- bare A face of GaAs(111) reconstructed with 2×2 periodicity, reaction Al(CH3)3(g) → Al(CH3)2* + CH3* (dissociative adsorption; Al(CH3)2 goes to the As atom and CH3 to the Ga atom) at two bonded surface atoms (bare Ga and bare As), A = 1.66 nm² per surface cell: r2SCAN+rVV10 d(Al–As) at the TS (bond formed) 2.44 Å, d(C–Ga) at the TS (bond formed) 2.04 Å, R(Al-C) in the transition-state geometry, bond broken 2.67 Å, lower limit of the transition-state imaginary frequency 86 cm⁻¹
- NH2 adsorbed on α-cristobalite SiO2(101) with 4.9 OCH3 per nm², coverage 0.61 per nm², reacted: split into CH4N (with CH3 from the surface, unbound) and H (on O), 1 N-H bond opened: r2SCAN+rVV10 (remark: not checked against measurements; other products may be lower) reactive adsorption energy relative to the gas-phase molecule (negative = exothermic) -1.10 eV
- thermal ALD of Ru on Ru(10-15) from Ru(chd)(CO)3, then HCOOH, doses: 10 Pa for 2 s then 100 Pa for 10 s, with 5 s purges, chd: 1,3-cyclohexadiene: a mean-field microkinetic model on optB88-vdW//rev-vdW-DF2 (worse than guessing on published processes) (remark: this model missed its lab check; every site acts as a step edge in the model; the precursor already loosens a ligand as it lands; the model has no sink for the precursor's carbon, so any that stays limits growth; unlimited, CVD-like growth from an endless supply of gas) net Ru deposition per ALD cycle at 200 °C 0.40 atoms/nm²
- the aqueous cleavage of the Hf-O bond of Hf(OH)3-OSi(OH)3 (a cluster model of a silicate of Hf) by H3PO4, 3 further explicit waters, etchant at 1 mol/L, a path on which the metal first binds the new group: r2SCAN-D4/SMD//B3LYP-D4 (remark: this method missed its lab check; the metal has fewer neighbors than in many solids, so may react far more easily than its film; the metal may hold too few waters; ωB97M-V's barriers on metals are below measured ones; forms with a further bridge, which can be much lower, were left out) log10(k_Eyring/s⁻¹) per bond at 25 °C with 1 mol/L etchant 3.8
- InP(110) (bare), band of the symmetric Si-C stretch of CH3 bonded to Si (one mode per cell) at the reacting site after the step SiMe3(NMe2) → SiMe3* + NMe2*, in-plane cell area of 1.5 nm²: rev-vdW-DF2 (remark: the product may have lower forms) harmonic vibrational wavenumber ν̃ 609 cm⁻¹
- gas-phase TS for protolytic formation of Pt(CH3)Br(CO)2 from Pt(CH3)2(CO)2 and HBr with release of CH4, S = 0 pathway: ωB97X-D3(BJ) magnitude of ν_imag 1088 cm⁻¹, length of the additional Pt-H bond between the two reactants 1.92 Å, MBO of the extra Pt–H bond between the two reactants 0.15, sum of Hirshfeld atomic charges Σq over the fragment from reactant 1 0.35 e
- interstitially incorporated C close to where the SiO2 film meets the 4H-SiC(11-20) substrate, 1.3 Å into the amorphous SiO2 from interface 2, bonded to 1 C + 1 H + 1 O + 1 Si at charge +2, bonded to 1 O + 2 Si at charge -2: HISS (remark: one site in one model; the defect moves or rebonds away from this site; the same calculation in HSE06 missed its lab check) effective electron correlation energy, U_eff, of the defect in charge state +1 -1.02 eV
- baddeleyite-type HfO2, La_{Hf}–In_{Hf}, charge -1, spin 1/2, about C1 symmetry, nucleus: La with 7 O at 2.24 to 2.48 Å, part of the defect, 4.42 Å from the atom with the most spin: DFT-HSE06 (remark: this charge is never the stable one; the isotropic part lacks core polarization) A_iso(¹³⁹La) 139 MHz, b(¹³⁹La) (A∥ = a_iso + 2b) 36.4 MHz
- single Ni adatom at a square-microfacet (A-type) step on the Rh(111) surface: transition-state theory on RPBE with PBEsol's prefactor (remark: the same calculation in r2SCAN+rVV10 missed its lab check on barriers) rate constant k(25 °C) per path for hops along the step's lower edge 2000 s⁻¹, rate constant k(100 °C) per path for hops along the step's lower edge 160000 s⁻¹, rate constant k(250 °C) per path for hops along the step's lower edge 2.4e+07 s⁻¹, rate constant k(400 °C) per path for hops along the step's lower edge 3.9e+08 s⁻¹
- cubic In2O3, Te_{O} center, N↑ − N↓ equivalent to 1 μB at q = +1 and 0 μB at q = 0: HISS (remark: one charge is never the lowest (negative U); the host also self-traps holes; from an extrapolated curve; such barriers missed their lab check, and real ones can be far lower) classical barrier for hole capture at charge state 0 (configuration-coordinate diagram) 0.71 eV
- cubic NbN in Fm-3m, [221] tensile deformation with full transverse and shear relaxation: DFT-PBEsol (remark: in r2SCAN the structure is unstable, or nearly so, even before it's strained) tensile Cauchy stress σ at a strain of 1% 2.12 GPa, tensile Cauchy stress σ at a strain of 2.5% 5.62 GPa, tensile Cauchy stress σ at a strain of 5% 11.2 GPa, tensile Cauchy stress σ at a strain of 7.5% 15.5 GPa, tensile Cauchy stress σ at a strain of 10% 16.0 GPa, tensile Cauchy stress σ at a strain of 11.2% 16.2 GPa
- wurtzite AlN with Li on 2.08% of the cation sites and Si on 4.17% of the cation sites, stress-free, one quasi-random Al45Si2LiN48 cell, uniform polarization reversal through the layered hexagonal structure: HSE06 on r2SCAN+rVV10 geometries (remark: not checked against measurements) energy barrier to polarisation reversal, ΔE_b 220.1 meV per formula unit